Simulation summary

CaF6Mn (Fm-3m, cubic) by DFT (PBEsol) -> volume 16.6 Å^3/atom